DFT results

We ran r2SCAN on Ca₂La₄Pd₃Pt₃ [No. 139] and found that its N(E) within ~0.4 eV of EF is 0.530 states/eV per atom, its highest Gamma-point phonon wavenumber of the calculated cell is 201.3 cm⁻¹ and its CaLa₂Pd₃–CaLa₂Pt₃ mixing energy (P4/mmm endmembers as reference) is -10.86 meV/atom.
We ran LDA on SrAuIn [No. 2] and found that its N(E) within ~0.4 eV of EF is 0.541 states/eV per atom.
When NbCu2 [P6/mmm] is calculated with WC, the N(E) within ~0.4 eV of EF is 0.382 states/eV per atom.
We ran r2SCAN on Sr₄Mn₄Sn₃Ge [No. 107] (remark: not the ground state) and found that its N(E) within ~0.4 eV of EF is 0.417 states/eV per atom, its degree of spin polarisation around EF is -19.59 % and its maximum atom-resolved spin moment is 4.305 μB.
We ran PBEsol on Ta3CrMo2Co3Pt3 [P-1] and found that its N(E) within ~0.4 eV of EF is 0.810 states/eV per atom, its degree of spin polarisation around EF is 4.40 %, its Voigt–Reuss–Hill shear modulus is 134.2 GPa, its aggregate Young's modulus Y (VRH) is 344.3 GPa, its highest Gamma-point phonon wavenumber of the calculated cell is 269.8 cm⁻¹ and its maximum atom-resolved spin moment is 0.887 μB.
We ran BEEF-vdW on Ca₃YLu₂Co₆ [No. 65] and found that its N(E) within ~0.4 eV of EF is 1.229 states/eV per atom.
We ran PBEsol on Ti₃C₂N [No. 71] (remark: doubtful: it relaxed to a cell whose proportions differ from the given one's by over 8%) and found that its N(E) within ~0.4 eV of EF is 0.263 states/eV per atom.
When Hf₃AgAu₂Zn₆ [No. 71] is calculated with WC, the N(E) within ~0.4 eV of EF is 0.419 states/eV per atom.
When MgIn₂Sc₃Cu₆ [No. 71] is calculated with r2SCAN, the N(E) within ~0.4 eV of EF is 0.452 states/eV per atom, the highest Gamma-point phonon wavenumber of the calculated cell is 291.1 cm⁻¹ and the MgScCu₂–InScCu₂ mixing energy (Fm3̄m endmembers as reference) is 3.011 meV/atom.
When Ti5MoAl2C4 [P3m1] is calculated with LDA, the N(E) within ~0.4 eV of EF is 0.343 states/eV per atom.
When Ti₃NbMoAl [No. 139] is calculated with HISS, the N(E) within ~0.4 eV of EF is 0.928 states/eV per atom.
When Ti₄MoPt [No. 123] is calculated with vdW-DF3-opt2, the N(E) within ~0.4 eV of EF is 1.232 states/eV per atom.
When TaNiB₄ [No. 65] is calculated with WC, the N(E) within ~0.4 eV of EF is 0.348 states/eV per atom.
When Ga₅AlN₄Sb₂ [No. 156] is calculated with BEEF-vdW (remark: doubtful), the N(E) within ~0.4 eV of EF is 0.225 states/eV per atom.
When Zn₄Hf₄BiSb₃ [No. 107] is calculated with BEEF-vdW, the N(E) within ~0.4 eV of EF is 0.398 states/eV per atom.
When Sn₃Si₄ [No. 166] is calculated with r2SCAN, the N(E) within ~0.4 eV of EF is 0.039 states/eV per atom.